Calculated properties

HSE06 gives a neutral O vacancy (VO) (next to 1 Ti) in K$_{2}$TiFeO$_{6}$ (P4mm) (40-atom supercell, elemental reference states) (remark: doubtful: it includes the strain energy of another functional's geometry) a formation energy of -0.10 eV. r²SCAN predicts that a neutral Ir vacancy (VIr) (next to 5 Ir and 7 Rh) in Ir$_{2}$Rh$_{3}$ (P$\bar{1}$) (30-site supercell, μ_Rh at the Rh-rich limit) has a formation energy of 1.73 eV. mBEEF gives the neutral Te self-interstitial (Te$_\text{i}$) in W$_{2}$SeTe$_{3}$ (P$\bar{3}$m1) (48-atom supercell, elemental reference states) (remark: doubtful: it includes the strain energy of another functional's geometry) a formation energy of 2.56 eV. r²SCAN predicts that neutral O in an interstitial position (O$_\text{i}$) in Y$_{6}$As$_{5}$Bi (C2/m) (36-atom supercell, elemental reference states) has a formation energy of -1.85 eV. N12 gives neutral antisite Pd on the Co sublattice (PdCo) (next to 2 Co, 4 Fe and 6 Pd) in Fe$_{3}$Co$_{2}$Pd$_{4}$Ni$_{3}$ (Pmm2) (48-atom supercell, elemental reference states) (remark: doubtful: it includes the strain energy of another functional's geometry) a formation energy of -0.24 eV. vdW-DF-C09 predicts that neutral Cu in an interstitial position (Cu$_\text{i}$) in In$_{3}$GaTe$_{2}$Se$_{2}$ (Pm) (32-atom supercell, elemental reference states) (remark: doubtful: it includes the strain energy of another functional's geometry) has a formation energy of 1.63 eV. r²SCAN predicts that a neutral Si vacancy (site 2 of 3) in Si (C2/m) (54-atom cell, from the pure elements) (remark: doubtful) has a formation energy of 3.79 eV. PBEsol+D3(BJ) predicts that the neutral Br self-interstitial (Br$_\text{i}$) in SrClBr (P4/nmm) (24-atom supercell, elemental reference states) (remark: doubtful: it includes the strain energy of another functional's geometry) has a formation energy of 0.81 eV. PBEsol predicts that a neutral N vacancy (VN) (site 7 of 8) in InGa$_{6}$AlN$_{8}$ (P3m1) (48-atom supercell, elemental reference states) has a formation energy of 3.67 eV. r2SCAN+SOC gives neutral C in an interstitial position (C$_\text{i}$) in HfZr$_{3}$NbN$_{5}$ (I4mm) (50-atom supercell, elemental reference states) (remark: doubtful: it includes the strain energy of another functional's geometry) a formation energy of 5.60 eV. SG4 predicts that a neutral Rh vacancy (VRh) (site 4 of 4) in Ti$_{2}$Rh$_{9}$Cu (P4/mmm) (48-atom supercell, elemental reference states) (remark: doubtful: it includes the strain energy of another functional's geometry) has a formation energy of 2.32 eV. LDA predicts that a neutral O vacancy (1-fold site) in CoRe2O8 (P-3) (33-atom cell, from the pure elements) (remark: doubtful: it includes the strain energy of another functional's geometry) has a formation energy of 4.37 eV. SevenNet-l3i5 (machine-learned potential) gives neutral Cu in an interstitial position (Cu$_\text{i}$) in CrAs$_{2}$ (Pnn2) (36-site supercell, μ_As at the As-rich limit) a formation energy of 0.66 eV. rVV10 predicts that a neutral Li vacancy (site 1 of 3) in Li5Tl2 (R-3m) (28-atom cell, Li-rich) (remark: doubtful: it includes the strain energy of another functional's geometry) has a formation energy of 0.71 eV. r²SCAN predicts that neutral antisite Ni on the Co sublattice (NiCo) in FeCo$_{2}$PtNi$_{4}$ (Pmmm) (32-atom supercell, elemental reference states) has a formation energy of 0.02 eV. r²SCAN gives a neutral O interstitial in Mg6MnO8 (Fm-3m) (30-atom cell, from the pure elements) a formation energy of 2.52 eV. PBEsol gives a neutral Mo vacancy (VMo) (next to 2 Mo, 4 Nb and 2 Ta) in TaNb$_{2}$Mo$_{5}$ (I4/mmm) (32-atom supercell, elemental reference states) a formation energy of 3.47 eV. PBEsol predicts that a neutral Ge vacancy in HfZrGe2 (R-3m) (52-atom cell, from the pure elements) has a formation energy of 2.60 eV. r2SCAN+SOC gives a neutral P vacancy (VP) (site 1 of 3) in Ga$_{8}$P$_{7}$As (R3) (32-atom supercell, elemental reference states) (remark: doubtful: it includes the strain energy of another functional's geometry) a formation energy of 2.72 eV. r²SCAN gives neutral antisite Ti on the Si sublattice (TiSi) (site 1 of 2) in Ti$_{2}$Nb$_{8}$Ge$_{3}$Si$_{3}$ (P1) (32-atom supercell, elemental reference states) a formation energy of 2.49 eV. LDA predicts that a neutral Ga vacancy in Zr10Ga3Sb3 (P-62m) (32-atom cell, from the pure elements) (remark: doubtful: it includes the strain energy of another functional's geometry) has a formation energy of 4.08 eV. PBEsol predicts that a neutral In vacancy (next to 1 N) in In3GaN2As2 (Cm) (48-atom cell, from the pure elements) has a formation energy of 2.06 eV. optB88-vdW predicts that a neutral Mg-on-Au antisite in Mg4Au2Sn (R-3m) (28-atom cell, from the pure elements) (remark: doubtful: it includes the strain energy of another functional's geometry) has a formation energy of 1.76 eV. PBEsol predicts that a neutral Ni vacancy (VNi) (next to 4 Ni and 6 Si) in PdNi$_{7}$Ge$_{2}$Si$_{6}$ (Pm) (32-atom supercell, elemental reference states) has a formation energy of 2.32 eV.